Calculated properties

We ran DFT (PBEsol) on Hf3Zr [Pmm2] (+2.4% (010) biaxial strain, out-of-plane dimension fixed) (remark: without LO-TO splitting) and found that its ω_max(Γ) is 152 cm⁻¹.
We ran GFN1-xTB (tight binding) on Al4P2AsSb [Amm2] (remark: without LO-TO splitting) and found that its ω_max(Γ) is 414 cm⁻¹.